With r2SCAN+U+rVV10, we obtain for the (001) surface of KCu3O4 (space group P4/mmm) a surface energy σ of 0.41 J m⁻².
With DFT-r2SCAN, we obtain for As₃O₉Sb (space group Cc) a volume per atom of 14.9 Å³/atom.
With DFT-HSE06, we obtain for Ba₃₂CuF₁₅O₄₈Y₁₆ (space group Cm) a calculated E_gap of 3.58 eV.
With DFT-r2SCAN, we obtain for CuLuS₄Th (space group P4₁22) a B0 of 64 GPa.
Calculations on AsSSc (space group P4/nmm) with RPA on RPBE's orbitals, for r2SCAN+rVV10's lowest face yield a RPA surface energy of 0.80 J m⁻².
With DFT-r2SCAN, we obtain for PbBiAl2O5F (space group P42/m) a heat of formation of -2.48 eV atom⁻¹.
Calculations on C₂TiW (space group R3̄m) with DFT-r2SCAN yield a rigidity modulus of 230 GPa and a modulus of elasticity in tension of 557 GPa.
With DFT-r2SCAN, we obtain for N₄O₄Zr₅ (space group F4̄3m) a calculated Eg^dir of 2.61 eV.